First-principles data

Crystal	Symmetry	Theory	Remark	Enthalpy of mixing ΔH_mix from the F-43m end members LiScAgAl and LiScAgGa [meV/atom]
Li3Sc3Ag3Al2Ga	Imm2	SCAN	doubtful: it includes the strain energy of another functional's geometry	-0.301